Computed values

Formula; Space group; System; Theory; Remark; Result
Cl at the Σ9 (221)[1-10] symmetric tilt grain boundary in bcc W; -; substituting for W, 1.11 solute atoms per nm²; PBEsol + Landauer transport; "the same calculation in r2SCAN missed its lab check on pure metals' clean boundaries; may not be converged"; "change in specific resistance relative to the clean grain boundary 0.13 fΩ m²; resistance-area product 1.80 fΩ m²; mean electron reflectance 62.3 %; area-normalised Landauer conductance, G/A 0.3454 ×10¹⁵ S/m²"
CSi; #216; under [110] uniaxial compressive stress; r²SCAN; past the first instability in r2SCAN; compressive true stress σ_true at 24% compressive strain 121.8 GPa